Computed values

r2SCAN's bands fitted to HSE06's (with spin-orbit coupling) predicts that Sr₄BiAsO (space group I4mm) has a HSE06+SOC band gap of the bands used of 1.22 eV.
r2SCAN+rVV10 gives the (2 1 1) face of Ag₂CdSiTe₄ (space group I4̄) a specific surface energy of 0.5 J/m2.
r2SCAN gives Na3GeTaSi3O12 (space group Ia-3) an ε∞ (r2SCAN) of 3.26.
HSE06 predicts that T2-MgAl₂C₂ (space group P3̄m1) has a calculated lowest direct bandgap of 3.84 eV.
r2SCAN gives Cu₄Au₃Al (space group Immm) an atomic volume of 14 Å³/atom.
Meep, on r2SCAN+rVV10 with the gap of HSE06 predicts that MgV2O5 (space group Cmcm) has a polarization extinction ratio (PER) of the wire grid at 193 nm of 2.1 dB and a pass-axis transmittance of the wire grid at 193 nm of 85 %.
r2SCAN+U predicts that Li₄Mn₃Fe₃Sb₂O₁₆ (space group P1) has a calculated lowest direct bandgap of 1.26 eV.
r2SCAN gives SrAlSiN₃ (space group Cc) a modulus of rigidity (G) of 102 GPa and a Young's modulus (Y) of 255 GPa.
r2SCAN gives Be₄WO₇ (space group F4̄3m) a modulus of rigidity (G) of 119 GPa and a Young's modulus (Y) of 300 GPa.
r2SCAN predicts that GeSi3O8 (space group P3221) has a lattice thermal conductivity along the a axis at room temperature from the Boltzmann transport equation with r2SCAN of 3.08 W m⁻¹ K⁻¹, a κph(300 K) parallel to b from the Peierls–Boltzmann equation at the r²SCAN level of 3.08 W m⁻¹ K⁻¹, a lattice thermal conductivity along [001] at room temperature obtained by solving the BTE with r2SCAN force constants of 6.92 W m⁻¹ K⁻¹, a phonon mean free path at 50% cumulative lattice thermal conductivity at room temperature (BTE, r2SCAN) of 39.8 nm, a mean κ_lat at room temperature with no phonon–isotope scattering (r2SCAN phonon BTE) of 4.43 W m⁻¹ K⁻¹ and a four-phonon contribution to the total scattering rate of heat-carrying phonons at room temperature (BTE, r2SCAN) of 30.8 %.
HSE06 gives ScAlN2 (space group Pmc21) a κph at room temperature along the most thermally conductive direction, from the BTE at the HSE06 level of 61.41 W m⁻¹ K⁻¹ and a HSE06 isotope effect P = κ_pure/κ_nat − 1 on the lattice thermal conductivity at room temperature of 0.08 %.
the Bethe-Salpeter equation (on r2SCAN's bands, from G0W0's gap) predicts that ferroelectric LiTaO₃ (space group R3c) has a calculated excitation energy of the lowest bright exciton (using the G0W0 quasiparticle gap) of 5.42 eV.
r2SCAN, from the Fermi surface gives Ti4Cd3 (space group I4/mmm) an average Drude plasma frequency of 3.65 eV.
r2SCAN gives the (1 1 0) face of TaVCo₄ (space group F4̄3m) a specific surface energy of 2.8 J/m2.
HSE06 predicts that orthorhombic YF3 (space group Pnma) has an enthalpy of formation of -4.3 eV per atom. As measured, YF3 (Pnma) has a formation enthalpy of -1718.8 kJ/mol (298 K).
r2SCAN gives LiSiS2 (space group P2/m) a lattice thermal conductivity along the a axis at room temperature from the Boltzmann transport equation with r2SCAN of 1.74 W m⁻¹ K⁻¹, a κph(300 K) parallel to b from the Peierls–Boltzmann equation at the r²SCAN level of 4.29 W m⁻¹ K⁻¹, a lattice thermal conductivity along [001] at room temperature obtained by solving the BTE with r2SCAN force constants of 1.21 W m⁻¹ K⁻¹, a phonon mean free path at 50% cumulative lattice thermal conductivity at room temperature (BTE, r2SCAN) of 8.0 nm, a mean κ_lat at room temperature with no phonon–isotope scattering (r2SCAN phonon BTE) of 2.47 W m⁻¹ K⁻¹ and a four-phonon contribution to the total scattering rate of heat-carrying phonons at room temperature (BTE, r2SCAN) of 26.4 %.